DFT results

V2Ni2PtPd (Pmm2) / HSE06 hybrid DFT / mean atomic volume 12.6 A^3/atom